DFT results

TaW2 in P-3m1, (10-10) surface, 3.9 Å film / r2SCAN / DOS within ~0.2 eV of E_F: 1.073 states/eV per atom
Mg2Ag in I4/mmm, (001) surface, 10.1 Å film / r2SCAN+D3(BJ) / DOS within ~0.2 eV of E_F: 0.296 states/eV per atom